DFT results

| crystal | case | theory | remark | CBM weight on layer 1 from the bottom [%] | CBM weight on layer 2 from the bottom [%] | CBM weight on layer 3 from the bottom [%] | CBM weight on layer 4 from the bottom [%] |
|---|---|---|---|---|---|---|---|
| a 4-layer stack of GaSe in AbbA CaaC AbbA BccB stacking | sites lettered from the bottom, anions in capitals | HSE06 on r2SCAN+rVV10 geometries | not checked against measurements | 20 | 32 | 31 | 18 |
| GaS multilayer of 4 layers with stacking sequence AbbA, CaaC, AccA, CaaC | atomic planes listed from the bottom, A/B/C for anions and a/b/c for cations | HSE06 on r2SCAN+rVV10 geometries | not checked against measurements | 6 | 33 | 44 | 17 |